Relaxed structures from a DFT study of SiBrI2 adsorbed on Si-terminated HfSi(210) (axes b < c < a)

They can include metastable forms and reference structures, such as a clean host or a free molecule. Learned potentials proposed many of the starting structures, and made any amorphous part.

A slab (BrHf24I2Si25), relaxed in rev-vdW-DF2 with the first 20 atoms held:
52
Lattice="11.48 0 0 -4.7718 9.3161 0 0 0 22.5" pbc="T T F"
Si 0.788 1.233 6
Si 4.815 4.577 6
Si -1.598 5.891 6
Si 2.429 9.235 6
Hf 9.566 1.217 6.156
Hf 3.223 2.393 6.156
Hf 7.18 5.875 6.156
Hf 0.837 7.051 6.156
Hf 6.514 2.595 6.669
Hf 0.172 3.771 6.669
Hf 4.129 7.253 6.669
Hf -2.214 8.428 6.669
Si 4.923 0.411 6.825
Si 8.95 3.754 6.825
Si 2.537 5.069 6.825
Si 6.564 8.412 6.825
Si 2.329 3.303 8.543
Si 7.395 4.618 8.543
Si -0.057 7.961 8.543
Si 5.009 9.276 8.543
Hf 4.691 4.612 8.739
Hf 0.748 1.115 8.763
Hf -1.644 5.774 8.763
Hf 2.31 9.26 8.753
Hf 4.027 1.343 9.231
Hf 9.173 2.481 9.217
Hf 1.645 6.004 9.224
Hf 6.809 7.137 9.236
Si 6.456 2.516 9.345
Si 0.068 3.774 9.389
Si 4.084 7.169 9.411
Si -2.306 8.429 9.392
Hf 2.247 3.344 11.182
Hf 7.415 4.526 11.182
Hf -0.116 7.997 11.184
Hf 5.005 9.182 11.185
Si -0.169 2.062 11.251
Si 4.979 3.315 11.292
Si 2.595 7.988 11.34
Si -2.496 6.739 11.359
Hf 6.748 1.234 11.614
Hf 1.585 0.112 11.773
Hf -0.774 4.732 11.777
Hf 4.364 5.88 11.866
Si 4.037 1.205 12.024
Si 9.045 2.489 12.005
Si 1.596 5.917 11.994
Si 6.707 7.172 12.004
Si 1.425 3.023 13.621
Br -0.569 4.215 14.48
I 0.933 0.593 14.617
I 4.35 5.729 14.639

A slab (BrHf24I2Si25), relaxed in rev-vdW-DF2 with the first 20 atoms held:
52
Lattice="11.48 0 0 -4.7718 9.3161 0 0 0 22.5" pbc="T T F"
Si 0.788 1.233 6
Si 4.815 4.577 6
Si -1.598 5.891 6
Si 2.429 9.235 6
Hf 9.566 1.217 6.156
Hf 3.223 2.393 6.156
Hf 7.18 5.875 6.156
Hf 0.837 7.051 6.156
Hf 6.514 2.595 6.669
Hf 0.172 3.771 6.669
Hf 4.129 7.253 6.669
Hf -2.214 8.428 6.669
Si 4.923 0.411 6.825
Si 8.95 3.754 6.825
Si 2.537 5.069 6.825
Si 6.564 8.412 6.825
Si 2.329 3.303 8.543
Si 7.395 4.618 8.543
Si -0.057 7.961 8.543
Si 5.009 9.276 8.543
Hf 0.745 1.112 8.747
Hf 2.315 9.262 8.746
Hf 4.701 4.602 8.75
Hf -1.633 5.768 8.75
Hf 4.027 1.355 9.213
Hf 9.196 2.483 9.232
Hf 6.803 7.138 9.233
Hf 1.646 6.006 9.255
Si -2.307 8.423 9.332
Si 6.479 2.51 9.42
Si 0.085 3.768 9.374
Si 4.089 7.166 9.417
Hf 2.275 3.323 11.159
Hf 7.418 4.541 11.19
Hf -0.161 8.036 11.183
Hf 5.025 9.199 11.189
Si -0.119 2.092 11.33
Si 4.987 3.321 11.305
Si -2.516 6.756 11.292
Si 2.592 7.975 11.292
Hf 1.61 0.107 11.611
Hf -0.784 4.765 11.739
Hf 6.756 1.219 11.912
Hf 4.431 5.887 11.867
Si 3.964 1.25 12.014
Si 9.096 2.532 11.993
Si 6.742 7.233 12.024
Si 1.706 5.814 12.084
Si 0.324 7.009 13.619
Br 6.836 1.041 14.431
I -0.996 4.923 14.608
I 4.535 5.519 14.599

A slab (BrHf24I2Si25), relaxed in rev-vdW-DF2 with the first 20 atoms held:
52
Lattice="11.48 0 0 -4.7718 9.3161 0 0 0 22.5" pbc="T T F"
Si 0.788 1.233 6
Si 4.815 4.577 6
Si -1.598 5.891 6
Si 2.429 9.235 6
Hf 9.566 1.217 6.156
Hf 3.223 2.393 6.156
Hf 7.18 5.875 6.156
Hf 0.837 7.051 6.156
Hf 6.514 2.595 6.669
Hf 0.172 3.771 6.669
Hf 4.129 7.253 6.669
Hf -2.214 8.428 6.669
Si 4.923 0.411 6.825
Si 8.95 3.754 6.825
Si 2.537 5.069 6.825
Si 6.564 8.412 6.825
Si 2.329 3.303 8.543
Si 7.395 4.618 8.543
Si -0.057 7.961 8.543
Si 5.009 9.276 8.543
Hf 4.693 4.616 8.732
Hf -1.651 5.769 8.749
Hf 2.305 9.294 8.735
Hf 0.737 1.109 8.769
Hf 4.029 1.334 9.239
Hf 9.196 2.485 9.226
Hf 1.642 5.997 9.208
Hf 6.803 7.138 9.236
Si 4.076 7.188 9.333
Si -2.312 8.418 9.347
Si 6.468 2.516 9.418
Si 0.073 3.78 9.377
Si 4.911 3.316 11.244
Hf 2.245 3.365 11.173
Hf 7.323 4.542 11.232
Hf -0.154 8.023 11.175
Si 2.537 7.961 11.159
Hf 4.978 9.162 11.241
Si -0.091 2.077 11.326
Si -2.539 6.732 11.323
Hf 1.601 0.077 11.632
Hf 4.352 5.908 11.611
Hf -0.761 4.797 11.776
Hf 6.758 1.244 11.851
Si 9.12 2.578 11.915
Si 1.659 5.909 12.023
Si 6.663 7.2 12.04
Si 3.978 1.226 12.081
I 3.523 9.1 14.074
I 6.803 3.472 14.16
Si 9.413 2.619 14.299
Br -0.953 5.001 14.428

A slab (BrHf24I2Si25), relaxed in rev-vdW-DF2 with the first 20 atoms held:
52
Lattice="11.48 0 0 -4.7718 9.3161 0 0 0 22.5" pbc="T T F"
Si 0.788 1.233 6
Si 4.815 4.577 6
Si -1.598 5.891 6
Si 2.429 9.235 6
Hf 9.566 1.217 6.156
Hf 3.223 2.393 6.156
Hf 7.18 5.875 6.156
Hf 0.837 7.051 6.156
Hf 6.514 2.595 6.669
Hf 0.172 3.771 6.669
Hf 4.129 7.253 6.669
Hf -2.214 8.428 6.669
Si 4.923 0.411 6.825
Si 8.95 3.754 6.825
Si 2.537 5.069 6.825
Si 6.564 8.412 6.825
Si 2.329 3.303 8.543
Si 7.395 4.618 8.543
Si -0.057 7.961 8.543
Si 5.009 9.276 8.543
Hf 2.306 9.279 8.748
Hf 0.738 1.111 8.757
Hf 4.69 4.614 8.76
Hf -1.646 5.773 8.752
Hf 4.034 1.348 9.245
Hf 9.178 2.486 9.244
Hf 1.643 5.998 9.221
Hf 6.8 7.135 9.238
Si 0.073 3.764 9.346
Si 6.458 2.528 9.406
Si 4.075 7.182 9.394
Si -2.31 8.428 9.354
Hf 2.244 3.363 11.178
Hf 7.38 4.553 11.187
Hf -0.15 8.011 11.173
Hf 4.989 9.193 11.2
Si -0.14 2.1 11.341
Si -2.522 6.752 11.336
Si 2.546 7.976 11.262
Si 4.956 3.336 11.37
Hf 1.586 0.102 11.644
Hf -0.794 4.761 11.619
Hf 6.752 1.227 11.787
Hf 4.353 5.916 11.772
Si 9.065 2.592 12.022
Si 1.574 5.887 12.022
Si 6.699 7.199 12.017
Si 3.968 1.221 12.057
Si 4.631 9.016 13.812
I 6.972 0.608 14.655
I 4.197 6.452 14.691
Br 10.78 0.506 15.454
